Computed values

ordered W<sub>0.75</sub>Mo<sub>0.25</sub>S<sub>2</sub> (space group P-6m2, No. 187), neutral sulfur vacancy defect (site 2 of 4), 48 atoms per supercell, pure elements as reference by optB88-vdW (remark: doubtful: it includes the strain energy of another functional's geometry) -> formation energy 3.32 eV
GeSnSSe (space group R3m, No. 160), neutral germanium vacancy defect, 28 atoms per supercell, pure elements as reference by MACE-MPA-0 (machine-learned potential) -> formation energy 0.19 eV
GeCrTe3, neutral Te-on-Cr antisite in a sheet, 30-atom cell, from the pure elements by GGA-PBE (remark: doubtful: it includes the strain energy of another functional's geometry) -> formation energy 1.42 eV
LaIn<sub>3</sub> (space group Pm-3m, No. 221), neutral lanthanum vacancy defect, 32-atom supercell, La-rich conditions by SevenNet-0 (machine-learned potential) -> formation energy 2.32 eV
GeSi<sub>2</sub> (space group C2/m, No. 12), neutral germanium vacancy defect, 36-atom supercell, Si-rich conditions by r²SCAN (remark: doubtful: it includes the strain energy of another functional's geometry) -> formation energy 3.81 eV
SnSi<sub>5</sub>C<sub>6</sub> (space group P3m1, No. 156), neutral silicon interstitial, 48 atoms per supercell, pure elements as reference by r²SCAN (remark: doubtful) -> formation energy 7.40 eV
In<sub>2</sub>GaAlN<sub>4</sub> (space group Pm, No. 6), neutral gallium vacancy defect, 32 atoms per supercell, pure elements as reference by r²SCAN+D4 (remark: doubtful: it includes the strain energy of another functional's geometry) -> formation energy 7.55 eV
ordered Ga<sub>0.25</sub>Al<sub>0.75</sub>As (space group Pm, No. 6), neutral oxygen at an interstitial site, 32 atoms per supercell, pure elements as reference by GGA-PBE -> formation energy -1.57 eV
ZnTe (space group P63mc), neutral Zn vacancy (site 2 of 2), 32-atom cell, Te-rich by GGA-PBEsol -> formation energy 1.34 eV
cubic SiAs<sub>2</sub>, neutral silicon vacancy defect, 24-atom supercell, As-rich conditions by PET-OMat-S (machine-learned potential) -> formation energy 1.67 eV
fcc Ti, neutral titanium interstitial, 27 atoms per supercell, pure elements as reference by revTPSS (remark: doubtful: it includes the strain energy of another functional's geometry) -> formation energy 3.25 eV
ordered GaTe<sub>0.5</sub>Se<sub>0.5</sub> (space group P6<sub>3</sub>mc, No. 186), neutral gallium vacancy defect (next to 1 Ga and 3 Se), 72 atoms per supercell, pure elements as reference by r²SCAN+D3(BJ)-ATM (remark: doubtful: it includes the strain energy of another functional's geometry) -> formation energy 2.33 eV
InN (space group F-43m, No. 216), neutral nitrogen vacancy defect, 32-atom supercell, N-rich conditions by GGA-PBEsol -> formation energy 1.41 eV
ZrTa<sub>3</sub>C<sub>4</sub> (space group P2<sub>1</sub>/m, No. 11), neutral carbon vacancy defect (next to 3 Ta and 3 Zr), 32 atoms per supercell, pure elements as reference by GGA-PBE -> formation energy 0.87 eV
Nb<sub>2</sub>W<sub>2</sub>S<sub>5</sub>Se<sub>3</sub> (space group P3m1, No. 156), neutral sulfur-on-tungsten antisite defect (next to 3 S and 3 Se), 36 atoms per supercell, pure elements as reference by r²SCAN+rVV10 (remark: doubtful: it includes the strain energy of another functional's geometry) -> formation energy 5.78 eV
kesterite Cu<sub>2</sub>ZnSnSe<sub>4</sub> (space group I-4, No. 82), neutral copper vacancy defect (site 1 of 2), 32 atoms per supercell, pure elements as reference by PET-MAD-S 1.6 (machine-learned potential) -> formation energy 0.37 eV